First-principles data

the intermediate in the aqueous cleavage of the Ge-F bond of Ge(OH)3-F by F⁻ (3 further explicit waters, etchant at 1 mol/L, associative path; at this point: adduct) was studied in B3LYP-D4/C-PCM, where its distance between the central Ge and the leaving F equals 1.854 angstrom.